Calculated properties

Formula & Symmetry & Method & Remark & Energy of mixing from ZrTi2WC4 and ZrTa2WC4 in the C2/m structure [meV/atom] \\
\hline
ZrTaTiWC$_4$ & Cm & TPSS & doubtful: it includes the strain energy of another functional's geometry & -12.64 \\